According to HSE06 on r2SCAN+rVV10 geometries, a freestanding HfO₂ membrane with (001) faces and 4 cation layers, derived from the polar oIII polymorph (Pca2_1) (polarized along c, with OH⁻ and H⁺ bound to the positive and negative surfaces respectively, each at a coverage of 1 per 26 Å²) (remark: not checked against measurements; sensitive to the arrangement of H) has a vacuum level at the polarization's positive face minus that at its negative face of 0.00 eV.

At the rev-vdW-DF2 level, Mo((CH3)3CNH)((CH3)3CN)(NH2) adsorbed on Mo/N-terminated β-Mo2N(001) (remark: this method missed its lab check; the program warned about an electronic state) shows a formation energy (against Mo(s), CH4(g), NH3(g) and H2(g)) of 2.18 eV.

According to HSE06, N on O's site in cubic Y2O3 [Ia-3] (charge +2, spin 1/2, about C1 symmetry, nucleus: O with 4 Y at 2.17 to 2.35 Å, 4.65 Å from the atom with the most spin) has an isotropic ¹⁷O hyperfine coupling a of -1.93 MHz, an axial ¹⁷O hyperfine coupling b (A∥ = a + 2b) of -1.12 MHz, a quadrupole coupling eQVzz/h of ¹⁷O of -0.82 MHz, a field-gradient asymmetry η of 0.62, a net spin on the atom (in its Voronoi cell) of 0.006 electrons and a net p spin on the atom (in its PAW sphere) of 0.005 electrons.

According to PBE0-D3(BJ), the gas-phase reaction La(OEt)3 + H2O → La(OH)(OEt)2 + EtOH has a magnitude of the transition state's imaginary frequency of 736 cm-1, a O-H distance in the transition state (breaking bond) of 1.209 Å, a La-O distance in the transition state (breaking bond) of 2.411 Å, a O-H distance in the transition state (forming bond) of 1.210 Å and a La-O distance in the transition state (forming bond) of 2.449 Å.

At the LAK on r2SCAN geometries level, a Ga atom (bonded to 4 O; 3.88 Å from the defect) at interstitial H (charge +1; as a hydroxyl; nearest metals Zn at 2.4 Å, In at 2.6 Å, In at 2.7 Å, Zn at 2.9 Å and Zn at 3.0 Å) in amorphous InGaZnO4 (cooled at 3 K/ps) (remark: such values missed their lab check; a learned potential made the glass) shows a quadrupole coupling C_Q of ⁷¹Ga of 10.0 MHz.

According to harmonic transition-state theory on rev-vdW-DF2, the reaction IrO(MeCp)* → Ir(MeCp)* + O* on Ir(211) (remark: this method missed its lab check on barriers) has a log10 of the forward rate constant in s⁻¹ (200 °C) of 9.0, a log10 of the forward rate constant in s⁻¹ (300 °C) of 9.7, a log10 of the forward rate constant in s⁻¹ (400 °C) of 10.1 and a log10 of the backward rate constant in s⁻¹ (300 °C, per site at unit coverages) of 1.1.

At the rev-vdW-DF2 level, the elementary step CH₃CCH* + * → CH₃CC* + H* on NbSi₂(101̄2) with Si termination shows a C-H distance in the transition state (breaking bond) of 1.48 Å, a magnitude of the transition state's imaginary frequency (rigid slab) of 950 cm-1, a net Bader charge on the adsorbate in the transition state of -1.99 e and a zero-point correction to the forward barrier of -0.16 eV.

At the BEEF-vdW on rev-vdW-DF2 geometries level, an ordered monolayer of the phosphonic acid C12H11O3P (R-PO(OH)2 → RPO3H* + ½ H2, R = biphenyl-4-yl) on pristine (100) face of TiN (coverage 4.48 molecules nm⁻², 2 per surface cell) (remark: not checked against measurements) shows a reaction energy per molecule (from the uncoated surface and the gas, negative if favourable) of -2.77 eV and a work function of the uncoated surface of 3.14 eV.

At the GGA-PBEsol level, vacancy-compensated Be-doped wurtzite AlN (Be on 18.8% of cation sites, vacancies on 6.25% of N sites) (cell and ions relaxed to zero stress, single Al₃₉Be₉N₄₅ SQS cell) (remark: the same calculation in r2SCAN+rVV10 missed its lab check) shows an electromechanical coupling kt² of 7.7 %.

According to r²SCAN, an O atom (bonded to 1 In, 1 Ga and 1 Zn; 3.91 Å from the defect) at an O vacancy (charge 0; the missing O was bonded to 2 In and 1 Ga; nearest metals Ga at 1.5 Å, In at 1.8 Å, Zn at 3.2 Å, In at 3.3 Å and Zn at 3.4 Å) in amorphous In-Ga-Zn oxide (In:Ga:Zn = 5:1:6) (remark: such values missed their lab check; a learned potential made the glass; includes a lasting rearrangement of the glass) has a quadrupole coupling C_Q of ¹⁷O of -4.80 MHz and a field-gradient asymmetry η of 0.89.

At the r²SCAN level, diffusion of the Co vacancy along the coincidence interface of Si-terminated CoSi2(111) with Ru(0001) (matched at 7:13 surface cells, rotated by 5.2°, Ru strained by 2% and 2%) (remark: this method missed its lab check; an idealized interface) shows a migration barrier (along [-101]) of 2.20 eV, a migration barrier (along [1-21]) of 2.20 eV, a migration barrier in the easiest direction minus the bulk's of -0.43 eV and a migration barrier in the easiest direction minus the bulk's, plus the segregation energy of -0.88 eV.

At the PBEsol ΔSCF on r2SCAN geometries level, S on O's site next to a vacancy of O in alpha-quartz SiO2 [P3221] (charge 0, atom: S with 2 Si at 2.09 to 2.10 Å, part of the defect) (remark: such values missed their lab check, which had only other elements) shows a core-level S 2p binding-energy shift (relative to S on O's site at charge 0) of -0.14 eV.

At the transition-state theory on rev-vdW-DF2//r2SCAN+rVV10 level, the reaction MoCl5 → MoCl4* + Cl* at a full inhibitor layer of aniline (bound by aniline + OH* → C6H6N* + H2O; 2.7 per nm²), less one molecule per cell, on amorphous MoO₃ with 4.1 × 10¹⁴ OH/cm² (model of Mo native oxide) (10 Pa gas pressure, 1.46 nm² cell) (remark: not checked against measurements; a structure isn't fully relaxed; from a constrained structure, not a true saddle; one patch of a glass that a learned potential made; with estimated vibrations) shows a log10 of the rate constant of the reaction from the adsorbed state in s⁻¹ (400 °C) of 4.7.

According to GGA-PBEsol, wz-GaN with O impurities on 6.25% of anion lattice sites, compensated by vacancies on 2.08% of cation lattice sites (no applied stress or strain, modeled with a Ga₄₇N₄₅O₃ cell) (remark: not checked against measurements) has an electromechanical coupling kt² of 1.4 %.

At the PBE0-D3(BJ)//ωB97X-D3(BJ) level, gas-phase negative ion formation via e⁻ + InF₃ → InF₂ + F⁻ (remark: not checked against measurements) shows a thermochemical threshold energy at 0 K of 0.96 eV.

According to PBE0-D3(BJ) on r2SCAN+rVV10 geometries, the reaction Si-N + HCl → Si-Cl + H-N of one molecule with one Si-N bond in Si₄₀O₄₀N₁₈C₁₀H₁₄ model of amorphous SiOCN with 11 at.% hydrogen (a 1.74 Å bond chosen as representative, with 3 O and 1 N on the attacked Si and 1 H and 2 Si on the leaving N, whose other bonds make 107° and 139° with it) (remark: the glass is a bond-switching model) has a calculated gap of the cell at Γ (before the molecule comes) of 6.67 eV and a calculated gap of the cell at Γ (with the molecule beside it, before it reacts) of 6.67 eV.